Calculated properties

TASK gives an O vacancy with extra NH, near the a-Al2O3/a-In3GaZn2O8 interface (0.4 Å into the amorphous In3GaZn2O8 from interface 1) (remark: one site in one model; a metastable level in HSE06; the glass itself may hold the carrier; includes a wider rearrangement of the stack; the same calculation in HSE06 missed its lab check) a defect level (+3/+2) above EV of a-In3GaZn2O8 of 0.48 eV. HSE06 predicts that H interstitial near the amorphous HfO2/amorphous In3GaZn2O8 interface (0.6 Å into the amorphous HfO2 from interface 1, bonded to 1 O at charge +1, bonded to 2 Hf + 1 Zn at charge -1) (remark: one site in one model; one charge is only metastable; this method missed its lab check) has a defect level (+1/0) above EV of a-In3GaZn2O8 of 4.88 eV, a trap depth below the conduction band of amorphous In3GaZn2O8, +1/0 transition of -2.62 eV, a defect level (+1/0) above EV of a-HfO2 of 5.30 eV, a trap depth below the conduction band of amorphous HfO2, +1/0 transition of 0.25 eV, a defect level (+1/-1) above EV of a-In3GaZn2O8 of 3.14 eV and a trap depth below the conduction band of amorphous In3GaZn2O8, +1/-1 transition of -0.88 eV.